DFT results

According to r2SCAN meta-GGA, La1 O3 Y1 (P-3m1, No. 164) (remark: without LO-TO splitting) has a highest zone-center phonon of 550 cm-1. According to DFT-LDA, V3Rh (Pm-3n) (remark: doubtful: the average over energy may be far from the value at the Fermi level itself, and can even change the other way) has a density of states within about 0.2 eV of the Fermi level of 0.783 states/eV per atom. At the HSE06 hybrid DFT level, Pd3 W1 (I4/mmm, No. 139) (+2% uniaxial strain along [110], other dimensions held) shows a density of states within about 0.2 eV of the Fermi level of 0.504 states/eV per atom, a mean Fermi velocity of 5.173 10⁵ m/s, an energy relative to the unstrained cell of 6.870 meV/atom and a uniaxial stress, positive in tension of 7.318 GPa. At the r2SCAN meta-GGA level, TaNb7 (P4/mmm) (on the lattice of TaW7) shows a lowest optical phonon at the zone centre (negative if imaginary) of 107.1 cm⁻¹.